Calculations on a freestanding rutile-type GeO2 (P42/mnm) nanosheet with (101) faces and a thickness of 6 cation layers (2×1 cell, with 2 H2O taken up on each face per 46 Å² cell) with PBEsol on r2SCAN+rVV10 geometries (remark: not checked against measurements; sensitive to the arrangement of H) yield an unsigned vacuum potential jump ΔV_vac between opposite faces of 0.00 eV. Calculations on an unsupported 8-cation-layer HfO2 (-101) slab cleaved from the monoclinic P21/c phase (with 3 NH3 taken up on each face per 35 Å² cell) with LDA on r2SCAN+rVV10 geometries (remark: not checked against measurements; some molecules are loosely bound and turn easily; sensitive to the arrangement of H) yield an unsigned vacuum potential jump ΔV_vac between opposite faces of 0.48 eV. Calculations on an unsupported 6-cation-layer Hf0.5Zr0.5O2 (010) slab cleaved from the monoclinic P21/c phase (Hf and Zr in alternate planes, with 2 NH3 taken up on each face per 27 Å² cell) with LDA on r2SCAN+rVV10 geometries (remark: not checked against measurements; sensitive to the arrangement of H) yield an unsigned vacuum potential jump ΔV_vac between opposite faces of 0.06 eV. Calculations on a freestanding (101)-oriented tetragonal ZrO2 (P42/nmc) thin film with a thickness of 5 cation layers (indexed on a 3.6 × 3.6 × 5.2 Å cell, with 2 × (O replaced by NH) on each face per 45 Å² cell) with LDA on r2SCAN+rVV10 geometries (remark: not checked against measurements; sensitive to the arrangement of H) yield an unsigned vacuum potential jump ΔV_vac between opposite faces of 0.00 eV.